Computed values

- reconstruction of the clean β-phase Si3N4 (0001) face, after HF adsorption (9.3 molecules nm⁻²), cell area 1.50 nm²: r2SCAN+rVV10 (remark: a rebuilt layer, which a real surface needn't reach) mean Bader charge of lifted surface Si bonded to 3 F from the added atoms, before modification 3.07 e, ⟨q_Bader⟩ after modification, lifted surface Si bonded to 3 added F 3.34 e, average length of the intact Si–N back bonds before surface modification (lifted surface Si bonded to 3 added F) 1.661 angstrom, avg. Si–N backbond length, post-modification (intact bonds only, raised surface Si with 3 added F attached) 1.899 angstrom
- S/4H-SiC(11-20) at 14.9 S per nm², starting from the bare surface, cell area 1.07 nm²: r2SCAN+rVV10 (remark: a rebuilt layer, which a real surface needn't reach) mean Bader charge of lifted surface Si bonded to 4 S from the added atoms, before modification 2.76 e, ⟨q_Bader⟩ after modification, lifted surface Si bonded to 4 added S 2.65 e